Simulation summary

formula	space group	functional	r2SCAN SHC [ħ/e S/cm]	r2SCAN spin Hall conductivity with spin polarization parallel to the spin current [ħ/e S/cm]
In3SbTe2	P-3m1, No. 164	r²SCAN, intrinsic part, bands filled at 300 K	141	20
NbSi	Pnma, No. 62	r²SCAN, intrinsic part, bands filled at 300 K	-66	41
Hf4BN3	C2/m, No. 12	r²SCAN, intrinsic part, bands filled at 300 K	-50	160
Ag5Au4Zn2	P-1	r²SCAN, intrinsic part, bands filled at 300 K	331	146